First-principles data

[HSE06 ΔSCF on r2SCAN+rVV10 geometries] OH-terminated amorphous Al2O3 (7.2 OH nm⁻²), O atom (in a molecule with no bond to the surface; bonded to Ru; one of 4 alike) of intact adsorbed RuO4, 0.90 nm⁻² coverage (remark: its lab check passed, but had no case like this; one small patch, and a learned potential made the glass; the surface is metastable, as it has a lower form; less sure, as electrons probably drifted into a level that the hole pulls down; a charge-transfer final state, so the main line may lie higher): O 1s BE (vs. E_vac of the adsorbate-free surface, one-point calibration to experiment) = 537.01 eV, XPS chemical shift of O 1s from the substrate component = 1.02 eV
[one-shot HSE06 on r2SCAN+rVV10 orbitals and geometries] a free-standing (101) film of 8 cation layers cut from polar orthorhombic (Pca21) HfO2, polar axis c, at -1.5% biaxial strain, bare, faces named by its polarization as cut (remark: not checked against measurements): energy of the equally strained parent crystal relative to the unstrained bulk monoclinic (P21/c) phase = 94.5 meV per cation
[r²SCAN] hexagonal tantalum(III) nitride (TaN) (space group P-6m2), nickel at the tantalum position (remark: not checked against measurements): heat of solution of nickel (references: bulk Ni and bulk Ta) = 3.66 eV
[PBEsol on HSE06 geometries] 3C-SiC (space group F-43m), vacancy of C, 3C polytype, charge +1, spin 1/2, about Cs symmetry, nucleus: Si with 4 C at 1.88 to 1.89 Å, 5.44 Å from the atom with the most spin, mean of 4 alike (remark: not a gapped ground state in this method; the isotropic part lacks core polarization): isotropic ²⁹Si hyperfine parameter A_iso = -3.90 MHz, anisotropic part b of the silicon-29 hyperfine interaction (where A∥ = a + 2b) = -0.55 MHz
[r2SCAN+rVV10//rev-vdW-DF2] monoclinic hafnium fluoride (remark: not checked against measurements; has imaginary modes): harmonic formation enthalpy at 298 K relative to solid Hf and gaseous F2 at 1 bar = -4.101 eV atom⁻¹
[DD-PBE0 on HSE06 geometries] wurtzite ZnO (space group P63mc), Sb on Zn's site, charge +2, spin 1/2, about C3v symmetry, nucleus: Sb with 4 O at 1.99 Å, part of the defect and with the most spin (remark: this charge is never the stable one; the isotropic part lacks core polarization): isotropic ¹²¹Sb hyperfine coupling constant = 10687 MHz, anisotropic HFCC A_dip(¹²¹Sb) (with A∥ = A_iso + 2A_dip) = 6.70 MHz
[RPBE at r2SCAN's lattice] monoclinic zirconium(IV) oxide, carbon at the oxygen position next to carbon at the oxygen position, charge +4, at a 3-fold site of O, C1 symmetry, local vibrational mode: the 3rd highest of 3 (remark: its lab check passed, but had no case like this): harmonic vibrational wavenumber = 928 cm^-1
[B3LYP-D4/C-PCM] first transition state in the aqueous cleavage of the Si-O bond of Si(OH)3-OGe(OH)3 (a cluster model of SiGe's oxide) by acid hydrolysis with H3O⁺, 3 further explicit waters, etchant at 1 mol/L, associative path; at this point: Si-O forms and H transfer: Si-O bond distance (bond to the leaving group) = 1.793 Å, imag. freq. (abs. value) = 386 cm^-1, r(Si–O, forming) = 2.016 Å, angle between the incoming and leaving groups at the reaction center = 178 degrees
[HSE06 on r2SCAN geometries] a-GaZnO (Ga:Zn = 1:1), Ga atom (neighbours O at 1.81, 1.85, 1.91 and 1.94 Å; nearest metal Ga at 2.87 Å; 3.19 Å from the defect) at interstitial H (charge 0; as H on metal; nearest metals Zn at 1.8 Å, Zn at 1.9 Å, Ga at 2.5 Å, Ga at 3.2 Å and Zn at 3.5 Å) (remark: a learned potential made the glass; the structure isn't a minimum in HSE06; this form is never the stable one in HSE06): local s spin magnetization inside the PAW sphere = -0.001 electrons, p-projected spin density integrated over the atomic PAW sphere = -0.002 electrons, n_d↑ − n_d↓ in the atom's PAW sphere = 0.000 electrons
[r2SCAN+rVV10 with spin–orbit coupling] Si on Se's site in free-standing monolayer 2H-WSe2 (remark: such values missed their lab check): (0/-1) acceptor level above the valence band = 0.61 eV, (0/-1) acceptor level below the conduction band = 0.80 eV, ε(0/-1) − E_vac = -4.48 eV, (-1/-2) double acceptor level above the valence band = 1.99 eV, (-1/-2) double acceptor level below the conduction band = -0.58 eV, ε(-1/-2) − E_vac = -3.10 eV
[r2SCAN+rVV10] bare Mo(110), reaction C4H10O3P* → C4H10O2P* + O* at a full inhibitor layer of butylphosphonic acid (bound by BuPO3H2 → PC4H10O3* + ½ H2; 5.9 per nm²), 1.54 nm² cell (remark: this method missed its lab check on layers' densities and losses; a structure isn't fully relaxed; other bonds change too): E_a = 1.79 eV
[PBEsol + Boltzmann transport with a constant mean free path] hexagonal BaPt5 (space group P6/mmm), crystal structure from r2SCAN (remark: not checked against measurements): orbital MR (B ⊥ I, Bλ = 100 T nm, three-axis average) = 3.2 %, orbital MR (B ⊥ I, Bλ = 1000 T nm, three-axis average) = 60 %, longitudinal orbital magnetoresistance Δρ/ρ at Bℓ = 100 T nm, averaged over three axes = 1.3 %, longitudinal orbital magnetoresistance Δρ/ρ at Bℓ = 1000 T nm, averaged over three axes = 14 %
[HSE06 (partly with r2SCAN force constants) + T-matrix and Boltzmann transport] bixbyite diindium trioxide, nitrogen at the oxygen position, charge-neutral paramagnetic centers with 1 unpaired electron, N_def = 1×10^20 cm^-3 (remark: the same calculation in r2SCAN missed its lab check; leaves out scattering by the defect's spin or reorientation): average inverse phonon lifetime due to defects at 0.5 THz = 0.013 ns⁻¹, average inverse phonon lifetime due to defects at 1 THz = 0.20 ns⁻¹, average inverse phonon lifetime due to defects at 1.5 THz = 1.1 ns⁻¹, average inverse phonon lifetime due to defects at 2 THz = 3.9 ns⁻¹, average inverse phonon lifetime due to defects at 3 THz = 18 ns⁻¹, average inverse phonon lifetime due to defects at 4 THz = 18 ns⁻¹
[r2SCAN+rVV10] lanthanum-doped Hf0.5Zr0.5O2 in the polar Pca2_1 phase, La on 6.25% of cation sites with compensating V_O on 1.56% of O sites, ε_biax = 0%, (001) film, one Hf15Zr15La2O63 SQS, monodomain, axes: 1 long, 3 along P (P = 0 in fluorite) (remark: not checked against measurements): piezoelectric coefficient e33 = -1.53 C/m2, piezoelectric coefficient e31 = -1.59 C/m2, piezoelectric coefficient e32 = -1.72 C/m2, piezoelectric coefficient e15 = -0.30 C/m2, piezoelectric coefficient e24 = 0.62 C/m2
[PBEsol] clean Si0.75Ge0.25(001)-2×1, band of the Si-H stretch of SiH2 bonded to two Si (2 modes per cell) at the reacting site after the step Si2H6(g) → Si2H5* + H* (at the two atoms of one dimer (bare Si and bare Si)), 2.4 nm² surface cell (remark: the product may have lower forms): harmonic vibrational frequency (intensity-weighted average) = 2120 cm^-1
[HSE06 ΔSCF on r2SCAN+rVV10 geometries] OH-terminated amorphous SiO2 (4.1 OH nm⁻²), C atom (in C12H34N4Zr; bonded to 3 H and N; one of 4 alike) of reacted Zr(NEtMe)4 (turned into C12H34N4Zr (with H2 from the slab, on O)), 0.69 nm⁻² coverage (remark: not checked against measurements; one small patch, and a learned potential made the glass; the surface is metastable, as it has a lower form; other products may be lower): C 1s core-electron binding energy shift ΔCEBE relative to C with 3 H and N as bonded neighbours in Zr(NEtMe)4 vapour = 0.62 eV
[PBE0-D3(BJ)/SMD//B3LYP-D4] rupture of the Sn–N bond of Sn(OH)3-NHSn(OH)3 (a molecular model of the oxidised surface of tin nitride) by the HF2⁻ anion in water, 3 additional explicit water molecules, 1 M etchant, pathway in which the metal first binds the incoming group (remark: this method missed its lab check; the change with temperature is unreliable; the metal has fewer neighbors than in many solids, so may react far more easily than its film; the metal may hold too few waters; ωB97M-V's barriers on metals are below measured ones; forms with a further bridge, which can be much lower, were left out): common logarithm of the transition-state theory (TST) rate per bond per second in 1 molar etchant at 80 °C = 4.4
[r²SCAN] IrAl (space group Pm-3m), F trapped at a vacancy of Ir, F next to 6 Al, including the vacancy's formation, F taken from HF with release of H2, removed Ir referred to the pure element (remark: not checked against measurements; the real crystal is probably full of vacancies, unlike this ideal one): energy of solution ΔE_sol (ZPE not included) = 1.99 eV, ZPE-corrected solution energy = 1.91 eV
[rev-vdW-DF2] SiCl2N(CH3)2/C54-TiSi2(111) (Si-terminated): sum of net atomic Bader charges over the adsorbate = -0.62 e, adsorbate-induced work function change, one adsorbate per 1.36 nm² = -0.18 eV, highest-frequency harmonic mode of the adsorbate = 3042 cm^-1
[r2SCAN + harmonic transition-state theory] dangling bond on a silicon atom with two Si and one O nearest neighbors, in the vicinity of the HfO2/Si(001) interface, 0.6 Å into the Si from interface 2, the lower (001) face of Si against HfO2, total charge 0, reaction: Si-H → H in one of that atom's back bonds (remark: one path at one site in one model; only H's modes are counted; no tunnelling; the same calculation in HSE06 missed its lab check): hydrogen-to-deuterium isotope effect on the forward reaction rate at 125 °C = 1.9, hydrogen-to-deuterium isotope effect on the forward reaction rate at 400 °C = 1.6
[RPBE//rev-vdW-DF2] Me-amd adsorbed on Si-terminated NiSi2(111), Me-amd: N,N'-dimethylacetamidinate (remark: the same calculation in rev-vdW-DF2 missed its lab check): formation energy referenced to gas-phase CH4, NH3 and H2 = 4.90 eV
[PBE0-D3(BJ)] gas-phase reaction AlMe2F → AlMe2 + F (remark: not checked against measurements): BDE_298 = 644.7 kJ/mol, reaction entropy at 298 K and 1 bar = 125 J/(mol K)
[PBE0-D3(BJ)//ωB97X-D3(BJ)] gas-phase bond fission of MoSF3 yielding MoF3 + S (remark: not checked against measurements): D_0 = 3.79 eV
[RPBE//rev-vdW-DF2] CH2CCHCCH_ad → CH2CCHC_ad + CH_ad on NiSi(010) (Ni/Si-term., b < a < c) (remark: not checked against measurements): Δ_rE for separately adsorbed species = 0.20 eV
[r²SCAN] N vacancy in an m-ZrO2(010) stack contacted on both sides by TiN(001) electrodes, in the electrode, 4.2 Å from interface 1, coordinated by 6 Ti, 9.2×10¹³ cm⁻² (remark: one site in one model): shortest distance across the vacancy, Ti-Ti = 3.03 Å
[r2SCAN-D4//ωB97X-D3(BJ)] gas-phase dissociative electron attachment e⁻ + AlMe2(StBu) → AlMe2 + StBu⁻ (remark: not checked against measurements): thermodynamic threshold energy at 0 K = 1.87 eV
[r2SCAN ΔSCF] zinc-blende SiGe (space group F-43m), vacancy of Si next to interstitial H, an ordered alloy, charge +1, atom: Si with 4 Ge at 2.40 to 2.44 Å, 3.8 Å from the defect (remark: such values missed their lab check; one k-point can split like atoms by about 0.3 eV; the frozen core may make Si's shifts 10 to 20% too large; less sure, as charge may have moved towards the hole): ΔE_B(Si 2p) relative to the perfect crystal = 0.18 eV, core-hole screening component of the silicon 2p XPS chemical shift vs. the defect-free crystal = -0.08 eV
[r²SCAN] cubic Sc3TlB (space group Pm-3m), crystal structure from r2SCAN: G/A (ballistic) across (001) = 0.409 ×10¹⁵ S/m², G/A (ballistic) across (110) = 0.388 ×10¹⁵ S/m², G/A (ballistic) across (111) = 0.385 ×10¹⁵ S/m²
[ωB97M-V/C-PCM//B3LYP-D4] aqueous oxidation of the Si-Si bond of Si(OH)3-SiH2BH3⁻ (a cluster model of boron-doped silicon) by H2O2, 3 extra explicit H2O, [etchant] = 1 M, multistep oxidation pathway (remark: this method missed its lab check; the change with temperature is unreliable; a lower path may exist): common logarithm of the transition-state theory (TST) rate per bond per second in 1 molar etchant at 80 °C = -8.3
[r2SCAN-D4//ωB97X-D3(BJ)] formation of Al(CH2)(CH3)Cl and HCl from Al(CH3)2Cl and a free Cl atom via gas-phase abstraction (remark: the same calculation in ωB97M-V missed its lab check on activation energies; the saddle lies below the separated products): enthalpy of the doublet transition state relative to the separated reactants at 298 K = -62.9 kJ/mol
[r²SCAN] amorphous phase of In-Ga-Zn-O with 3:1:2 cation stoichiometry, Ga atom (bonded to 4 O; 3.85 Å from the defect) at an O vacancy holding one H (charge +1; as H on metal; the missing O was bonded to 3 In; nearest metals In at 2.1 Å, In at 2.2 Å, In at 2.6 Å, Zn at 3.3 Å and Zn at 3.5 Å) (remark: not checked against measurements; a learned potential made the glass; without the cell's charged background, about 0.2 eV higher per unit of positive charge; with the core hole its sign may differ): initial-state contribution to the Ga 1s binding energy shift from the average over Ga atoms in the defect-free film = 0.39 eV, Ga 1s binding energy shift in the initial-state approximation, relative to the same atom without the defect = -0.02 eV
[r²SCAN] SiGe (F-43m) with B replacing 3.7% of the Si atoms (8.7×10²⁰ cm⁻³), ordered alloy, neutral dopants in a periodic supercell, undoped r2SCAN lattice parameters (remark: not checked against measurements): spin–orbit coupling (SOC) contribution to the depth of E_F below the valence band top for the pure host with rigid bands at the same hole density = 0.055 eV